Computed values

4H-SiC in P6$_{3}$mc, C-F pair (C$_{\mathrm{Si}}$–F$_{\mathrm{C}}$), 4H host, complex of charge +3 spanning the Si site (4 C atoms 1.88–1.89 Å away) and the C site (4 Si atoms 1.88–1.90 Å away) by r2SCAN meta-GGA (remark: such values missed their lab check) -> initial-state C 1s BE shift vs. pristine bulk (one atom, 1.3 Å from defect center) 4.93 eV, initial-state C 1s BE shift vs. pristine bulk (one atom, 2.0 Å from defect center) 2.26 eV, initial-state C 1s BE shift vs. the perfect crystal (avg. of 2 atoms, 2.1 Å from defect center) 2.37 eV, carbon 1s initial-state chemical shift in binding energy, referenced to the perfect lattice and averaged over the 2 atoms in the lower-valued of 2 distinct sets lying 3.2 Å from the centre of the defect 1.31 eV, initial-state ΔE$_{B}$(C 1s) w.r.t. perfect crystal (avg. of 2 atoms at r = 3.2 Å from defect center, higher-valued of 2 site types at this r) 1.40 eV, initial-state C 1s BE shift vs. the perfect crystal (avg. of 2 atoms, 4.0 Å from defect center) 1.19 eV
cubic C in Fd$\bar{3}$m, N at an interstitial site (N$_{\mathrm{i}}$), in the q = -1 charge state by r2SCAN meta-GGA (remark: such values missed their lab check) -> initial-state C 1s BE shift vs. the perfect crystal (avg. of 2 atoms, 2.6 Å from defect center) -0.64 eV, initial-state C 1s BE shift vs. the perfect crystal (avg. of 4 atoms, 3.1 Å from defect center) -1.19 eV